Calculated properties

* ZnHf (P4/nmm, #129): HISS lowest optical phonon at the zone centre (negative if imaginary) 109.8 cm⁻¹
* Na$_{2}$CsSbS$_{4}$ (I$\bar{4}$2m, #121): PET-OMat-S (machine-learned potential) bulk modulus 19 GPa
* AgAuSr$_{2}$ (P4/mmm, #123): r²SCAN resistivity from phonons at 300 K (in the basal plane) 15.56 μΩ cm, resistivity from phonons at 300 K (along c) 14.47 μΩ cm, electron-phonon coupling constant λ 0.389, electrons' mean free path at 300 K 8.299 nm
* AuIrMoV (Pmmm, #47): r2SCAN+SOC density of states within about 0.2 eV of the Fermi level 0.634 states/eV per atom, mean Fermi velocity 3.997 10⁵ m/s
* Rb$_{3}$SO$_{4}$F (P$\bar{4}$3m, #215): GGA-PBEsol (remark: without LO-TO splitting) top optical phonon 1048 cm-1
* AgCuB$_{2}$S$_{2}$Se$_{2}$ (C2, #5), -0.8% isotropic strain within the (010) plane: PET-OMat-S (machine-learned potential) volume 16.7 Å³/atom
* InCuSb (Fmmm, #69): vdW-DF-C09 calculated band gap 0.00 eV
* NaLiSnF6 (P312): PET-MAD-S 1.6 (machine-learned potential) lowest optical phonon at the zone centre (negative if imaginary) 110.0 cm⁻¹